Simulation summary

Crystal	Space group	Case	Functional	Remark	Result
an N vacancy near the interface of Si3N4 on Si(001)	-	0.5 Å into the Si from interface 2, at a site bonded to 3 Si, Fermi level at the VBM of Si, against N2 molecules	r2SCAN	one site in one model; probably a metastable form; not checked against measurements	E_form(q = 0) 3.87 eV
a-InGaZnO (In:Ga:Zn = 3:1:2)	-	In atom (bonded to 5 O at 2.08 to 2.32 Å), sample 2, generated by quenching, no defect introduced	r2SCAN	such values missed their lab check, which had only other elements; a learned potential made the glass	C_Q(¹¹⁵In) 393 MHz; electric field gradient asymmetry parameter 0.32
a free-standing (001) film of 6 cation layers cut from tetragonal (P42/nmc) ZrO2	-	indexed on a 3.6 × 3.6 × 5.2 Å cell, 2×1 cell, bare	HSE06 on r2SCAN+rVV10 geometries	not checked against measurements	surface energy σ (mean of both faces) 1.27 J m-2; total energy relative to the bulk m-phase (P21/c) 437.5 meV per cation; bulk energy difference ΔE, parent phase minus monoclinic (P21/c) phase 95.3 meV per cation; vacuum-level difference ΔE_vac between the two sides (absolute value) 0.00 eV
clean W(110) surface	-	tetrakis(ethylmethylamido)hafnium adsorbed on a full inhibitor layer of 3-hexyne (bound by hexyne → C6H9* + ½ H2; 3.4 per nm²), surface cell area 1.48 nm²	transition-state theory on optB88-vdW//r2SCAN+rVV10	not checked against measurements; with estimated vibrations	decadic logarithm of the molecular desorption rate constant in s⁻¹ at 150 °C 9.1; decadic logarithm of the molecular desorption rate constant in s⁻¹ at 250 °C 11.3; decadic logarithm of the molecular desorption rate constant in s⁻¹ at 350 °C 12.7
pristine TiN(100)	-	surface Ti atom (bonded to H and 5 N; 0.1 Å above the adsorbate-free surface's top heavy atom) beside adsorbed atomic H, at a coverage of 0.86/nm²	r2SCAN ΔSCF on r2SCAN+rVV10 geometries	its lab check passed, but had no case like this	Ti 2p3/2 binding energy shift relative to the substrate peak 0.28 eV; Ti 2p3/2 initial-state shift vs. the substrate line 0.22 eV; final-state contribution to the Ti 2p3/2 core-level shift relative to the substrate peak 0.06 eV
WCl5 adsorbed on the (0001) face of β-Si3N4 carrying 6.0 × 10¹⁴ cm⁻² NH2 and 6.0 × 10¹⁴ cm⁻² NH	-	molecular adsorbate, areal density 0.67 nm⁻²	r2SCAN+rVV10	-	surface deformation energy 0.51 eV; ΔE_def of the adsorbate 0.70 eV; interaction energy (E_int) of the distorted fragments, adsorbate and surface -2.80 eV; nonlocal vdW term of the adsorption energy -0.50 eV; adsorption ΔZPE 0.02 eV; highest harmonic vibrational frequency of the adsorbate 388 cm⁻¹
rutile-type TiO2	-	(100) film strained 25% of the way to the lattice of IrO2, space group P42nm, the ideal rutile cell's axes	PBEsol	not checked against measurements	a 4.574 angstrom; b 4.563 angstrom; unit cell parameter c 2.993 angstrom; V_cell/Z 31.24 Å^3
the gas-phase dissociative ionization e⁻ + Ga(SiMe3)Cl2 → GaCl2⁺ + SiMe3 + 2 e⁻	-	-	r2SCAN-D4//ωB97X-D3(BJ)	not checked against measurements	thermochemical threshold E_th(0 K) 11.24 eV
hydroxylated m-HfO2(-111) with terminal and bridging OH coverages of 2.3 and 2.3 nm⁻²	-	C atom (in C9H17HfN2O3; bonded to 3 H and N; one of 3 alike) of the adsorbed product of the step O-Hf(C5H5)(NMe2)2* + O3 → O-Hf(C5H5)(NMe2)(NMeCH2-OOOH)* (earlier: HfCp(NMe2)3 binds at O-H and loses NMe2 as HNMe2), at a coverage of 0.76/nm²	r2SCAN on r2SCAN+rVV10 geometries	the product may have lower forms	Q_Bader of C (ground state) 0.34 e; net Bader charge of the core-ionized carbon atom, core-hole charge included -0.77 e; screening electrons gained by the adsorbate with the core hole (Bader count, which overstates charge transfer) 0.15; full span of initial-state C 1s XPS shifts within the set of like atoms (highest − lowest) 0.33 eV
the gas-phase dissociative electron attachment e⁻ + HfBr → Hf + Br⁻	-	-	PBE0-D3(BJ)//ωB97X-D3(BJ)	not checked against measurements; an atom's spin-orbit lowering may be too small	thermochemical threshold E_th(0 K) 1.08 eV
MoCl4/Mo5Si3(110) (Si-terminated)	-	-	RPBE//rev-vdW-DF2	the same calculation in rev-vdW-DF2 missed its lab check; a bond is so stretched that an adsorbate may be little more than its pieces; some starts fell apart, so it may be short-lived	E_ad (negative = bound) -1.77 eV; formation energy w.r.t. Mo(s) + HCl(g) + H2(g) -2.46 eV
clean Mo(110) vs. amorphous SiO2 with 4.1 OH/nm²	-	initial uptake of tricarbonyl(trimethylenemethane)ruthenium after the inhibitor acetic acid (100 Pa; a full layer wherever it stays), precursor pressure of 10 Pa	transition-state theory on optB88-vdW//r2SCAN+rVV10 (no better than guessing on published processes)	r2SCAN+rVV10 missed its lab check on sticking probabilities; first steps on ideal surfaces, not a film's selectivity; one patch of a glass that a learned potential made; the limits are for a further step that takes 1 s or no time; the reference surface relaxed to a lower form; the slab has a lower form; this approach missed its lab check on selectivity; uptake on SiO2 may be too high	lower limit of log10 r_uptake(Mo(110)) − log10 r_uptake(SiO2) at 150 °C 9.5; orders of magnitude by which uptake on Mo(110) is faster than on SiO2 at 150 °C, upper limit 11.0
formation of RuO3(CH3O)(OH) from RuO4 and CH3OH via gas-phase addition	-	-	ωB97M-V//ωB97X-D3(BJ)	not checked against measurements; a species has a lower, rearranged form	reaction enthalpy ΔH_r (298 K) 91.7 kJ mol⁻¹; molar Gibbs energy change on reaction at 100 °C and a pressure of 1 bar 146.8 kJ mol⁻¹; molar Gibbs energy change on reaction at 200 °C and a pressure of 1 bar 161.7 kJ mol⁻¹; molar Gibbs energy change on reaction at 300 °C and a pressure of 1 bar 176.4 kJ mol⁻¹; molar Gibbs energy change on reaction at 400 °C and a pressure of 1 bar 190.9 kJ mol⁻¹
β-gallium sesquioxide	-	N_O–N_O complex, charge 0, at a 3-fold site of O, C2h symmetry, atom: one of the defect's two N, with 1 N and 3 Ga as neighbours	r2SCAN	-	highest single-atom vibrational wavenumber with all other atoms frozen 668 cm⁻¹; Einstein-oscillator wavenumber ν̃_E for one atom vibrating along its second-stiffest axis in an otherwise rigid lattice 666 cm⁻¹; single-atom vibrational frequency in the softest direction with all other atoms frozen 625 cm⁻¹
the gas-phase dissociative ionization e⁻ + AlCpCl2 → AlCpCl⁺ + Cl + 2 e⁻	-	-	r2SCAN-D4//ωB97X-D3(BJ)	not checked against measurements	thermochemical threshold E_th(0 K) 10.73 eV
gas-phase dissociation Ir(C5Me5)(CO)2 → Ir(CO)2 + C5Me5	-	-	r2SCAN-D4//ωB97X-D3(BJ)	not checked against measurements	BDE at 0 K 4.08 eV
SiO2 on 4H-SiC(0001) and (000-1) (model 4)	-	C atom (bonded to 1 C at 1.53 Å and 3 Si at 1.98 to 1.99 Å; 1.6 Å from the defect's centre; 3.2 Å into the 4H-SiC from the interface at the C face (000-1) of 4H-SiC) at a Si vacancy (charge +2; 3.9 Å into the 4H-SiC from the interface at the C face (000-1) of 4H-SiC) in a stack	r2SCAN ΔSCF on HSE06 geometries	atoms' shifts narrowly missed their lab check; one small model of the interface; atoms move off their sites	C 1s BE shift (reference: mean peak position inside defect-free 4H-SiC) 1.96 eV
FeSi-type PtAl	-	r2SCAN-optimized geometry	PBEsol + Boltzmann transport with a constant mean free path	not checked against measurements	orbital magnetoresistance with the field perpendicular to the current (three-axis average, field × mean free path = 100 T nm) 1.7 %; orbital magnetoresistance with the field perpendicular to the current (three-axis average, field × mean free path = 1000 T nm) 71 %; orbital LMR at B × MFP = 100 T nm (mean of three axes) 0.40 %; orbital LMR at B × MFP = 1000 T nm (mean of three axes) 11 %
the gas-phase ion-pair formation e⁻ + Rh(allyl)(CO)3 → Rh(allyl)(CO)2⁻ + CO⁺ + e⁻	-	-	r2SCAN-D4//ωB97X-D3(BJ)	not checked against measurements	thermochemical threshold E_th(0 K) 13.85 eV
amorphous TiO2 with 4.1 OH per nm²	-	ethanol adsorbed, 1.46 nm² cell, gas at 10 Pa	transition-state theory on rev-vdW-DF2//r2SCAN+rVV10	not checked against measurements; one patch of a glass that a learned potential made	log₁₀ of the equilibrium fractional surface coverage of the undissociated molecule at 250 °C, reactions excluded -3.9
reaction TiI4* + SiH3* → TiI3* + SiH3I* on Si-terminated C49-TiSi2(021) (axes a < c < b)	-	-	rev-vdW-DF2	the surface itself rearranges; further bonds break past the saddle	length of the breaking Ti-I bond in the transition state 3.55 angstrom; length of the forming I-Si bond in the transition state 2.77 angstrom; absolute value of the transition-state imaginary frequency, frozen slab 41 cm⁻¹; total net Bader charge of the adsorbed species in the TS geometry -0.72 e; ZPE correction to E_a,fwd -0.05 eV
H-passivated Si(110) with a single H bonded to every outermost Si atom	-	reaction SiH3Me → SiH2Me* + H* (opening one of the surface's Si-Si bonds; SiH3Me = methylsilane), supercell area 1.25 nm², p_gas = 10 Pa	transition-state theory on r2SCAN+rVV10	this method missed its lab check on sticking probabilities; with estimated vibrations	log10 of the prefactor of the reaction from the adsorbed state in s⁻¹ at 250 °C 11.4; decadic logarithm of the rate coefficient in s⁻¹ for reaction out of the adsorbed state at 250 °C -12.6
the gas-phase reaction Sn(nPr)Cl3 → SnHCl3 + propene	-	-	ωB97M-V//PBE0-D3(BJ)	not checked against measurements	ΔrH(298 K) 124.5 kJ mol⁻¹; reaction Gibbs free energy at 298 K and 1 bar 77 kJ mol⁻¹; reaction Gibbs free energy at 500 K and 1 bar 41 kJ mol⁻¹; reaction Gibbs free energy at 700 K and 1 bar 6 kJ mol⁻¹
Mg adatom on a free-standing h-BN monolayer with a 21.8° 5-7 grain boundary with N-N bonds	-	as adsorbed, incident from above	r2SCAN+rVV10	-	Bader charge on the Mg atom 0.08 e; Hirshfeld-partitioned spin magnetization on Mg 0.00 μB; spin moment of the whole cell (N↑ − N↓) 0 μB; minimum Mg–N separation 3.61 angstrom; minimum Mg–B separation 3.73 angstrom
elementary step CH3* + * → CH2* + H* on Rh(211)	-	-	harmonic transition-state theory on optB88-vdW//rev-vdW-DF2	the same calculation in rev-vdW-DF2 missed its lab check on barriers	log10 of the forward rate constant in s⁻¹ at 200 °C 9.4; log10 of the forward rate constant in s⁻¹ at 300 °C 10.0; log10 of the forward rate constant in s⁻¹ at 400 °C 10.5; log10(k_rev/s⁻¹) at 300 °C, per site at unit coverages 8.6
clean Co(0001) surface	-	H2O adsorbed on a full inhibitor layer of aniline (bound by aniline → C6H6N* + ½ H2; 2.0 per nm²), surface cell area 1.47 nm²	RPBE//r2SCAN+rVV10	r2SCAN+rVV10 missed its lab check on layers' densities and losses; includes a rearrangement of the surface	adsorption energy for molecular (undissociated) adsorption, negative if favorable -0.06 eV
the aqueous cleavage of the Ge-Ge bond of GeH2(GeH3)-GeH3 (a cluster model of germanium) by HF with H3O⁺	-	3 further explicit waters, etchant at 1 mol/L, its parts already together, direct path with no adduct	ωB97M-V/SMD//B3LYP-D4	this method missed its lab check	Gibbs free energy of the reactant complex relative to the separated reactants at 25 °C 28.8 kJ mol⁻¹; free energy of activation (ΔG‡) measured from the separate reactants for Ge-Ge bond rupture accompanied by Ge-F bond formation and 3 hydrogen transfers at 25 °C 175.6 kJ mol⁻¹; ΔG(separated reactants → product complex) at 25 °C 16.6 kJ mol⁻¹
Au substituting for Te in free-standing monolayer 2H-MoTe2	-	-	HSE06	such sites, shapes and spins missed their lab check	net magnetic moment from spin at q = -1 2 μB; nearest-neighbor distance of the Au atom (to Mo) in the -1 charge state 2.74 angstrom; Bader charge of the Au atom in charge state -1 -0.44 e
oxidation of the Ge–Si bond in the SiGe cluster model Ge(SiH3)(OH)2-SiH3 by Cl2 in aqueous solution	-	etchant conc. 1 M, single-step oxidation, 3 added explicit H₂O	r2SCAN-D4/SMD//B3LYP-D4	this method missed its lab check; ωB97M-V's barriers for Ge and SiGe are far above those from measured etch rates	effective activation Gibbs energy at 25 °C (maximum rise above the lowest preceding minimum, reactants included) 42.9 kJ mol⁻¹; per-bond log10 TST rate (rate in s⁻¹) for 1 M etchant at T = 25 °C 5.3
gas-phase dissociative ionization e⁻ + BCl(OEt) → BCl + OEt⁺ (rearranged) + 2 e⁻	-	-	PBE0-D3(BJ)//ωB97X-D3(BJ)	not checked against measurements	thermochemical threshold E_th(0 K) 10.67 eV
α-quartz silicon(IV) oxide	P3_221	F_O–F_i complex, charge 0, C1 symmetry, local vibrational mode: the 2nd highest of 2, in a phonon gap	HSE06 at r2SCAN's lattice	its lab check passed, but had no case like this; may lie within the host's longitudinal optical band	harm. freq. 912 cm⁻¹
short-circuited CoSi2(111)/ZrO2(111)/CoSi2(111) capacitor with a ferroelectric Pca2_1 film and Si-terminated electrodes	-	ferroelectric: 6 cation layers, single domain, electrodes: fluorite-type CoSi2 strained to the ferroelectric, interfaces: abrupt, polarization reference: cubic fluorite	LDA on r2SCAN+rVV10 geometries	the same calculation in HSE06 missed its lab check	Schottky barrier for electrons Φ_Bn (P away from the contact) 1.06 eV; electron barrier height for polarization directed toward the interface 1.17 eV; Schottky barrier for holes Φ_Bp (P away from the contact) 2.75 eV; hole Schottky barrier height with polarization pointing toward the interface 2.64 eV